Compound  Case  Method  Remark  Adiabatic EA (anion rearranges during geometry optimization) [eV]  Anion VDE (rearranged anion structure) [eV]
gaseous Ge(Me-amd)2  name: bis(N,N'-dimethylacetamidinato)germanium  B2GP-PLYP-D3(BJ)//ωB97X-D3(BJ)  not checked against measurements; the ion is at best metastable  -0.86  0.37